reaction Rh(MeCp)(chd)* → Rh(cyclo[C(CH2)CHCHCHCH])(chd)* + H* on Rh(211) precovered with 11.2 H per nm², 1.78 nm² cell, chd: 1,3-cyclohexadiene by harmonic transition-state theory on rev-vdW-DF2 (remark: this method missed its lab check on clean surfaces' barriers; an adsorbate's ring lies on the surface, and has nearly left its metal; the saddle has no imaginary mode on a rigid slab; may be too fast, as any rise to the separated fragments isn't counted) -> log10 of the rate constant of the forward reaction in s⁻¹ at 200 °C 5.7, log10 of the rate constant of the forward reaction in s⁻¹ at 300 °C 6.9, log10 of the rate constant of the forward reaction in s⁻¹ at 400 °C 7.7
reaction Ir(MeCp)(cod)* → Ir(MeCp)* + cod* on Ir(111) precovered with 5.6 CO per nm², 1.61 nm² cell, cod: 1,5-cyclooctadiene by harmonic transition-state theory on RPBE//rev-vdW-DF2 (remark: a lower path, on which other bonds change too, may exist; DFT didn't follow the whole path; may be too fast, as any rise to the separated fragments isn't counted; the reactant is unbound in this method, so this means little) -> log10 of the rate constant of the forward reaction in s⁻¹ at 200 °C -11.7, log10 of the rate constant of the forward reaction in s⁻¹ at 300 °C -7.2, log10 of the rate constant of the forward reaction in s⁻¹ at 400 °C -4.0